Simulation summary

[LC-ωPBE-D3(BJ)/SMD//B3LYP-D4] the aqueous cleavage of the Si-O bond of Si(OSiH3)2(OCH3)-OSiH3 (a cluster model of SiO2) by acid hydrolysis with H3O⁺, 3 further explicit waters, etchant at 1 mol/L, associative path (remark: this method missed its lab check; probably too high, as the hydronium must stay beside the bond): effective activation Gibbs energy at 25 °C (maximum rise above the lowest preceding minimum, reactants included) = 87.3 kJ/mol, log10(k_Eyring/s⁻¹) per bond at 25 °C with 1 mol/L etchant = -2.5
[ωB97M-V/C-PCM//B3LYP-D4] the aqueous cleavage of the Si-N bond of Si(NH2)3-NHCH3 (a cluster model of SiCN) by water (helped by H3PO4), 3 further explicit waters, etchant at 1 mol/L, an alternative to the lowest path found, associative path (remark: this method missed its lab check; ωB97M-V's Si-N barriers are far below those from measured etch rates): effective activation Gibbs energy at 25 °C (maximum rise above the lowest preceding minimum, reactants included) = 53.2 kJ/mol
[ωB97M-V/C-PCM//B3LYP-D4] Ge wet-etch step modeled by Ge-Ge cleavage of the GeH(GeH3)F-GeH3 cluster with F⁻(aq), plus 3 explicit H2O, etchant conc. 1 M, proceeding associatively (remark: this method missed its lab check; ωB97M-V's barriers for Ge and SiGe are far above those from measured etch rates): effective activation Gibbs energy at 25 °C (maximum rise above the lowest preceding minimum, reactants included) = 110.4 kJ/mol, log10(k_Eyring/s⁻¹) per bond at 25 °C with 1 mol/L etchant = -6.6
[r²SCAN-D4/SMD//B3LYP-D4] Si-Cl bond cleavage in SiH(SiH3)2-Cl (cluster model of halogen-etched Si) by aqueous HF2⁻, plus 3 explicit H2O, etchant conc. 1 M, proceeding associatively (remark: this method missed its lab check; rough, as its top isn't a saddle): effective activation Gibbs energy at 25 °C (maximum rise above the lowest preceding minimum, reactants included) = 35.8 kJ/mol, log10(k_Eyring/s⁻¹) per bond at 25 °C with 1 mol/L etchant = 6.5
[DLPNO-CCSD(T)/CBS//B3LYP-D4 plus ωB97M-V/SMD solvation] the aqueous cleavage of the Ge-Si bond of Ge(SiH3)(OH)2-SiH3 (a cluster model of SiGe) by HF, 3 further explicit waters, etchant at 1 mol/L, associative path (remark: this method missed its lab check; ωB97M-V's barriers for Ge and SiGe are far above those from measured etch rates): effective activation Gibbs energy at 25 °C (maximum rise above the lowest preceding minimum, reactants included) = 163.9 kJ/mol, log10(k_Eyring/s⁻¹) per bond at 25 °C with 1 mol/L etchant = -15.9
[ωB97M-V/C-PCM//B3LYP-D4] reaction in water of the OH⁻ anion with the silicon nitride model compound Si(NH2)2F-NHSiH3 to break the Si–N bond, plus 4 explicit H2O, etchant conc. 1 M, proceeding associatively (remark: this method missed its lab check; ωB97M-V's Si-N barriers are far below those from measured etch rates): effective activation Gibbs energy at 25 °C (maximum rise above the lowest preceding minimum, reactants included) = 58.7 kJ/mol, log10(k_Eyring/s⁻¹) per bond at 25 °C with 1 mol/L etchant = 2.5
[ωB97M-V/C-PCM//B3LYP-D4] rupture of the silicon–oxygen bond of the low-k organosilicate model compound Si(CH3)3-OH by H3PO4 in an aqueous medium, explicit solvation by 3 extra waters, 1 molar etchant, direct channel, not via an adduct (remark: this method missed its lab check; a structure keeps a stray imaginary mode): effective activation Gibbs energy at 25 °C (maximum rise above the lowest preceding minimum, reactants included) = 99.9 kJ/mol, log10(k_Eyring/s⁻¹) per bond at 25 °C with 1 mol/L etchant = -4.7
[r²SCAN-D4/SMD//B3LYP-D4] Si-Br bond scission by NH3 in the halogen-etched Si model cluster Si(SiH3)3-Br in water, plus 3 explicit H2O, etchant conc. 1 M, proceeding associatively (remark: this method missed its lab check): effective activation Gibbs energy at 25 °C (maximum rise above the lowest preceding minimum, reactants included) = 47.9 kJ/mol, log10(k_Eyring/s⁻¹) per bond at 25 °C with 1 mol/L etchant = 4.4
[ωB97M-V/SMD//B3LYP-D4] reaction of the OH⁻ anion with GaCl2(H2O)–PH2 (model compound for GaP) that cleaves the Ga–P linkage in water, hydrolysis in 1 M etchant with 3 extra explicit solvent waters (remark: this method missed its lab check; the metal has fewer neighbors than in many solids, so may react far more easily than its film; the metal may hold too few waters; ωB97M-V's barriers on metals are below measured ones): effective activation Gibbs energy at 25 °C (maximum rise above the lowest preceding minimum, reactants included) = 107.7 kJ/mol, log10(k_Eyring/s⁻¹) per bond at 25 °C with 1 mol/L etchant = -6.1
[ωB97M-V/SMD//B3LYP-D4] reaction in water in which HF, acting with acetic acid, cleaves the Si–O bond of a Si(OH)3-OSiH3 cluster used to model SiO2, 3 additional explicit water molecules, 1 M preassociated etchant, associative pathway (remark: this method missed its lab check): effective activation Gibbs energy at 25 °C (maximum rise above the lowest preceding minimum, reactants included) = 46.2 kJ/mol, decadic logarithm of the Eyring–Polanyi rate per bond in s⁻¹ at 25 °C with the pre-formed etchant complex at 1 mol dm⁻³ = 4.7
[PBE0-D3(BJ)/SMD//B3LYP-D4] the aqueous cleavage of the Ti-N bond of Ti(OH)3-NHTi(OH)3 (a cluster model of the oxidised surface of a nitride of Ti) by HF2⁻ with NH4⁺, 3 further explicit waters, etchant at 1 mol/L, its parts already together, a path on which the metal first binds the new group (remark: this method missed its lab check; the metal has fewer neighbors than in many solids, so may react far more easily than its film; the metal may hold too few waters; ωB97M-V's barriers on metals are below measured ones; forms with a further bridge, which can be much lower, were left out): effective activation Gibbs energy at 25 °C (maximum rise above the lowest preceding minimum, reactants included) = 30.2 kJ/mol, decadic logarithm of the Eyring–Polanyi rate per bond in s⁻¹ at 25 °C with the pre-formed etchant complex at 1 mol dm⁻³ = 7.5
[LC-ωPBE-D3(BJ)/SMD//B3LYP-D4] aqueous cleavage of the Ge-S bond of Ge(OH)3-SGeH3 (a cluster model of sulfur-passivated germanium) by H3PO4, explicit solvation by 3 further H2O, 1 mol dm⁻³ etchant, associative mechanism as an alternative to the lowest route found (remark: this method missed its lab check): effective activation Gibbs energy at 25 °C (maximum rise above the lowest preceding minimum, reactants included) = 85.3 kJ/mol